When tetragonal (P42/nmc) Hf0.5Zr0.5O2 with La on 12.5% of the cation sites and compensating vacancies on 3.12% of the O sites (clamped to the polar phase's (111) plane at +2% biaxial strain, in its own lowest orientation, one quasi-random Hf14Zr14La4O62 cell) is calculated with r2SCAN+rVV10 (remark: the tetragonal cell is distorted, and is tetragonal only on average), the average in-plane stress (positive = tensile, negative = compressive) is 3.8 GPa.